Within LAK, Li<sub>8</sub>IrO<sub>6</sub> (space group R-3) (pressurized to 2.5 GPa) is found to have a max. atomic spin moment m<sub>s</sub> of 0.737 μ_B.
Within PBE+U, CaCrSnO<sub>5</sub> (space group C2/c) is found to have a heat of formation of -2.31 eV per atom.
A 2D form of As<sub>2</sub>Te<sub>3</sub> (under an in-plane biaxial strain of +1.6%) was studied in CHGNet 0.3.0 (machine-learned potential), where its lowest optical phonon frequency at Γ (imaginary shown as negative) equals -43.02 cm-1.
CsSnClI<sub>2</sub> (space group Pmmm) was studied in PBE+D3(BJ), where its transverse acoustic velocity v<sub>T</sub> in polycrystalline form equals 1.349 km/s and its θ<sub>D</sub> from the mean sound velocity equals 129.9 K.
Within HSE06@PBE, W2SSe3 (space group P3m1) is found to have a calculated lowest direct band-gap energy E<sub>dir</sub> of 1.848 eV.
Within PBE, MgMnOS (space group Cm) (+3.6% uniaxial deformation along [100]) is found to have a largest Mn–ligand distance in the first coordination shell of 2.420 Å and a mean ε<sub>trans</sub> of -0.803 %.
Within PBEsol, Pb<sub>2</sub>HfTiO<sub>6</sub> (space group Pmm2) (-2% uniaxial deformation along [010]) is found to have a volume per atom of 13.2 Å³/atom.
Within optB88-vdW, Ca<sub>3</sub>AlN<sub>3</sub> (space group P4/mmm) is found to have a density of states within about 0.2 eV of the Fermi energy of 0.339 states/eV per atom.
Within PBE, Hf<sub>3</sub>W<sub>3</sub>Ga<sub>2</sub> (space group R32) ((0001) biaxial strain, ε = +1%) is found to have a cell parameter a of 7.499 Å, a cell length c of 8.876 Å, a mass density of 14.13 g cm⁻³, a ⟨d<sub>NN</sub>⟩ of 2.688 Å, a shortest bond length from Ga to its first coordination sphere of 2.874 Å and a largest Ga–ligand distance in the first coordination shell of 3.027 Å.
Within PBEsol, SnGeO4 (space group I41md) (+3% biaxial strain in the (001) plane) (remark: doubtful) is found to have an average high-frequency dielectric constant of 4.750 and a mean long-wavelength refractive index of 2.179.
Within r²SCAN, ZrVO<sub>4</sub> (space group Pmc2<sub>1</sub>) (in the TiVO<sub>4</sub> lattice) is found to have a density of states within about 0.4 eV of the Fermi energy of 0.123 states/eV per atom, a spin polarisation in the vicinity of the Fermi level of 99.43 % and a max. atomic spin moment m<sub>s</sub> of 0.762 μ_B.
LiCuS (space group F-43m) (pressurized to 12 GPa) was studied in r2SCAN+D3(BJ), where its volume per atom equals 12.2 Å³/atom.
Within MACE-MPA-0 (machine-learned potential), Ru<sub>2</sub>NiCu<sub>3</sub> (space group P-3m1) is found to have a bulk modulus of 188 GPa.
Within PBE, In<sub>2</sub>GaSb<sub>3</sub> (space group Imm2) (remark: without LO-TO splitting) is found to have a top zone-centre optical mode of 194 cm-1.
Within r2SCAN+D3(BJ), MoTe<sub>4</sub>Br (space group P-1) (remark: doubtful) is found to have a directionally averaged hole effective mass (harmonic mean) of 0.853 m_0.
Cd<sub>2</sub>AsI (space group P3m1) (+4.5% [0001]/[1-100] shear strain) was studied in revPBE+D3 (remark: without LO-TO splitting), where its top zone-centre optical mode equals 217 cm-1.